DFT (r2SCAN) predicts that a Zn atom (bonded to 4 O; 3.24 Å from the defect) at an O vacancy holding one H (charge -1; as H on metal; the missing O was bonded to 2 In and 1 Ga; nearest metals Ga at 1.5 Å, In at 1.8 Å, In at 2.3 Å, Zn at 3.1 Å and Zn at 3.2 Å) in amorphous InGaZnO4 cooled from the melt at 3 K/ps (remark: not checked against measurements; a learned potential made the glass; it may ionize in a larger cell; metals trap two of the electrons, and in HSE06 such forms are almost never as stable as charge +1; without the cell's charged background, about 0.2 eV higher per unit of positive charge; with the core hole its sign may differ) has an initial-state Zn 1s binding-energy shift (relative to its element's mean in the defect-free film) of 0.10 eV and an initial-state Zn 1s binding-energy shift (relative to the same atom without the defect) of -0.14 eV.